DFT results

crystal & space group & case & theory & result \\
\hline
La7Ta3W4O30 & P-1 & - & DFT (r2SCAN) & C$_{44}$ 60.9 GPa; C$_{55}$ 46.2 GPa; C$_{66}$ 48.8 GPa; C$_{14}$ -2.7 GPa; C$_{15}$ 0.4 GPa; C$_{16}$ -3.3 GPa \\
Y4SnSbTe2 & P2/m & 119Sn Mössbauer spectrum & r2SCAN+rVV10 & Sn IS vs. CaSnO$_3$ or SnO$_2$ 1.85 mm/s; quadrupolar splitting for Sn -0.09 mm/s; Sn-site V$_{zz}$ 1.13 ×10²¹ V/m²; η of the EFG at Sn 0.22 \\